With DFT (PBEsol), we obtain for the (10-10) surface plane of Zn3PdPt2Zr3 (space group #189) (t_film = 6.2 Å) a density of states within about 0.2 eV of the Fermi energy of 0.953 states/eV per atom.
With MS0, we obtain for the (100) surface plane of MoTa (space group #12) (t_film = 4.0 Å) a density of states within about 0.2 eV of the Fermi energy of 1.169 states/eV per atom.
Calculations on Pt substituting for Hg in beta-HgS (space group F-43m) (1 in 16) with r2SCAN meta-GGA yield a ΔE_sub of 1.46 eV.
With r2SCAN meta-GGA, we obtain for Al3PAsSb (space group #20) (remark: doubtful) an average electron effective mass of 0.31 m₀.
With HSE06 hybrid DFT, we obtain for a (100)-oriented film of Co2CaSi2 (approximately 10 Å thick, with Pd on the outermost Co sites) a workfunction of 3.98 eV.
With r2SCAN meta-GGA, we obtain for iron substituting for magnesium (FeMg) in magnesium dicarbide (space group #136) (1 of 16 replaced) a total magnetic moment per cell of 2 Bohr magnetons and a largest on-site spin moment of 1.954 Bohr magnetons.
Calculations on wurtzite aluminium nitride (space group #186) with DFT (PBEsol) yield an average electron effective mass of 0.30 m₀.
With TASK, we obtain for a neutral indium-on-rhodium antisite defect (InRh) in Ga4InRhY (space group #123) (28 atoms/cell) a density of states within about 0.4 eV of the Fermi energy of 0.307 states/eV per atom.
Calculations on a neutral vacancy on the indium sublattice (VIn) in ordered In0.4Ga0.6As (space group #8) (30 atoms per supercell, pure elements as reference) with r2SCAN meta-GGA yield a formation energy E_f of 3.61 eV.
Calculations on germanium substituting for oxygen (GeO) in Ag3NO3Se (space group #161) (1 of 12 replaced) with HSE06 hybrid DFT yield a computed max. energy gap near E_F of 1.362 eV and a computed ε(lowest unoccupied) − ε(highest occupied) of 1.362 eV.
With PET-OMAD-S (machine-learned potential), we obtain for ordered Sn0.6Si0.1Ge0.3 (space group #44) an atomic volume of 29.1 Å³/atom.
With r2SCAN meta-GGA, we obtain for Fe2SrNAs (space group #63) a bulk elastic modulus of 140 GPa.
Calculations on the (001) surface plane of AlGaIr2Ca2 (space group #15) (t_film = 6.2 Å) with BLYP yield a density of states within about 0.2 eV of the Fermi energy of 0.527 states/eV per atom.
With PBEsol+D3, we obtain for a neutral Zn vacancy (site 3 of 6) in MgZn6Se7 (space group R3m) (42-atom cell, from the pure elements) (remark: doubtful: it includes the strain energy of another functional's geometry) a formation energy E_f of 3.40 eV.
With r2SCAN meta-GGA, we obtain for beryllium substituting for nickel (BeNi) (14-fold site) in dinickel germanide (space group #194) (1 of 24 replaced) a density of states within about 0.4 eV of the Fermi energy of 0.515 states/eV per atom.
With AM05, we obtain for a neutral titanium-on-silicon antisite defect (TiSi) (next to 4 Si, 2 Ta and 2 Ti) in Ta2TiZrSi8 (space group #38) (36 atoms per supercell, pure elements as reference) (remark: doubtful: it includes the strain energy of another functional's geometry) a formation energy E_f of 0.53 eV.